Calculated properties

We ran AM05 on Ge3 Pt2 Se5 in R-3m (pressurized to 12 GPa) (remark: doubtful) and found that its density of states within about 0.2 eV of the Fermi energy is 0.392 states/eV per atom.